Computed values

amorphous In-Ga-Zn oxide (In:Ga:Zn = 1:2:1), Zn atom (neighbours O at 1.92, 1.96, 1.97 and 2.10 Å; nearest metal Ga at 2.89 Å; 4.57 Å from the defect) at an O vacancy (charge +1; the missing O was bonded to 1 In and 2 Ga; nearest metals Ga at 1.7 Å, In at 2.7 Å, Ga at 2.9 Å, Ga at 3.0 Å and Zn at 3.1 Å) / DFT (r2SCAN) (remark: a learned potential made the glass; this form is never the stable one in HSE06) / s-orbital spin population in the atom's PAW sphere 0.002 electrons / p-orbital spin population in the atom's PAW sphere 0.002 electrons / d-orbital spin population in the atom's PAW sphere 0.002 electrons
α-cristobalite SiO2(101) with 4.9 single silanols per nm², Cl atom (in C2H5Cl3Mo; bonded to Mo; one of 2 alike) of the adsorbed product of the step O-MoCl4* + BEt3 → O-MoEtCl3* + BEt2Cl (earlier: MoCl5 binds at O-H and loses Cl as HCl), coverage 0.61 per nm² / r2SCAN+rVV10 (remark: the product may have lower forms) / Cl–Mo bond length 2.31 Å / z coordinate relative to the highest non-hydrogen atom of the slab without adsorbate 1.9 Å
the gas-phase dissociation CoOBr⁺ (rearranged) → CoO + Br⁺ / ωB97M-V//ωB97X-D3(BJ) (remark: not checked against measurements; unsure, as CCSD(T) disagrees) / ΔE$_{diss}$(0 K) 5.05 eV
Mo-Al compound Mo$_{3}$Al (Pm$\bar{3}$n), isolated [111] nanowire with a diameter of 0.6 nm, made, 16 atoms per unit cell, composition Al$_{4}$Mo$_{12}$ / DFT (r2SCAN) / fractional coordination loss 1 − ⟨Z⟩/Z$_{bulk}$ of the ideal cut (neighbors within 3.32 Å) 47 % / fraction of undercoordinated atoms in the ideal bulk-cut structure 100 %